GGA-PBEsol predicts that Cu2NBr [C2] has a lattice parameter a of 5.017 Å, a b lattice parameter of 5.068 Å, a c lattice constant of 5.594 Å, a crystal density of 5.426 g/cm^3, an average nearest-neighbor distance ⟨dNN⟩ of 1.973 Å and a conventional unit-cell parameter β of 108.0 degrees.